Simulation summary

Compound; System; Theory; Remark; Segregation energy relative to a substitutional site in bulk Cu (negative = favorable segregation) [eV]
In at the Σ27 (115)[1-10] symmetric tilt grain boundary in fcc Cu; substituting for Cu 0.3 Å from the boundary plane, one solute atom per 1.00 nm²; DFT (r2SCAN); this method missed its lab check; -0.10